First-principles data

formula & space group & case & method & remark & result \\
\hline
CoTa$_6$C$_3$S$_6$ & C2/m, no. 12 & neutral Va$_{\mathrm{Ta}}$ center (6-fold site), 32-atom simulation cell & HSE12 & - & net spin moment of the cell 5.224 μB; largest spin moment on one atom 2.552 μB \\
LaZrNi2Ge2 & P-3m1 & - & PBEsol & - & lowest optical phonon at the zone centre (negative if imaginary) 54.04 cm⁻¹ \\
Bi$_2$Se$_2$Te & - & two-dimensional crystal & r²SCAN & - & lattice constant a 4.238 Å; height between the outermost atoms 7.104 Å \\
(10$\bar{1}$0) CoIrLa$_6$ surface & R$\bar{3}$, no. 148 & 7.8-Å-thick slab & optPBE-vdW & doubtful: it includes the strain energy of another functional's geometry & surface energy 0.7 J/m2 \\